Simulation summary

crystal	space group	functional	result
Ba2SrAl2N4	P-1, no. 2	DFT (r2SCAN)	ρ_calc 5.07 g/cm³; E_hull (compound itself excluded from the hull) 16 meV/atom; atomization energy per atom 4.71 eV/atom
BaGeIrO6	P312, no. 149	DFT (r2SCAN)	cell volume per atom 14.6 Å³ per atom